Calculated properties

Crystal & Symmetry & System & Method & Remark & Result \\
\hline
NbSi$_{6}$TaW (010) surface & Fmm2, no. 42 & film thickness 8.0 Å & r2SCAN+D3(BJ)-ATM & - & surface energy per unit area 2.41 J/m² \\
Ag$_{2}$RaS$_{4}$Si & I222, no. 23 & - & MS-B86bl & - & volume per atom 25.3 Å³ per atom \\
Ba2HfO4 & I4/mmm & - & r2SCAN & doubtful: two programs disagree under PBEsol & volume per atom 16.6 Å³ per atom \\
RuZn$_{4}$ (110) surface & I4/m, no. 87 & film thickness 8.8 Å & r2SCAN & - & average DOS within approximately ±0.2 eV of the Fermi level 0.291 states/eV per atom \\
Br$_{4}$Cs$_{2}$I$_{2}$Pd & I4/mmm, no. 139 & neutral Cs vacancy (V$_{\mathrm{Cs}}$), 36-atom supercell & r2SCAN & - & calculated largest gap near E$_{F}$ 0.903 eV; calculated E$_{LUMO}$ − E$_{HOMO}$ 0.000 eV \\
MgO$_{8}$P$_{2}$Sn & C2/m, no. 12 & As-on-P substitution (As$_{\mathrm{P}}$), 1 of 6 replaced & HSE12s & - & calculated largest gap near E$_{F}$ 5.214 eV; calculated E$_{LUMO}$ − E$_{HOMO}$ 5.214 eV \\
Hg$_{3}$MgSeTe$_{3}$ (11$\bar{2}$0) surface & R3m, no. 160 & film thickness 6.8 Å & r2SCAN+D4 & - & calculated energy gap 1.28 eV \\
Al$_{2}$GeS (110) surface & I$\bar{4}$2d, no. 122 & film thickness 5.9 Å & WC & - & calculated energy gap 0.00 eV \\
MnTa$_{4}$ (110) surface & I4/m, no. 87 & film thickness 15.3 Å & r2SCAN & - & average DOS within approximately ±0.2 eV of the Fermi level 0.791 states/eV per atom \\
P$_{2}$RhRuSr (100) surface & I$\bar{4}$m2, no. 119 & film thickness 5.9 Å & r2SCAN+SOC & doubtful: it includes the strain energy of another functional's geometry & surface energy per unit area 1.53 J/m² \\
C$_{6}$TaV$_{5}$ & C2/m, no. 12 & neutral vanadium vacancy (Vac$_{\mathrm{V}}$) (site 3 of 3), 36-atom host supercell, chemical potentials taken from the elemental phases & rev-vdW-DF2 & doubtful: it includes the strain energy of another functional's geometry & energy of formation 4.73 eV \\
Ba$_{3}$Ge$_{16}$Ir$_{4}$ & Fmmm, no. 69 & Y-on-Ba substitution (Y$_{\mathrm{Ba}}$) (18-fold site), 1 of 6 replaced & r2SCAN & - & average DOS within approximately ±0.4 eV of the Fermi level 0.420 states/eV per atom \\
In$_{4}$STe & C2/m, no. 12 & - & r2SCAN & - & lattice constant a 12.87 Å; cell parameter along the b axis 4.222 Å; cell length c 12.36 Å; crystal density 6.121 g/cm³; mean NN distance 2.903 Å; β (conventional cell) 90.17 degrees \\
Al$_{9}$As$_{2}$Ga$_{6}$P$_{10}$Sb$_{3}$ & C2, no. 5 & middle dopant pair & GFN1-xTB (tight binding) & - & E$_{int}$ of the pair (< 0 for attraction) 0.142 eV \\
Al$_{8}$Au (100) surface & I4/mmm, no. 139 & film thickness 8.5 Å & r2SCAN & doubtful & average DOS within approximately ±0.2 eV of the Fermi level 0.356 states/eV per atom \\
Ba$_{3}$NbO$_{9}$SrTa & P3m1, no. 156 & - & OFR2 & - & volume per atom 15.5 Å³ per atom \\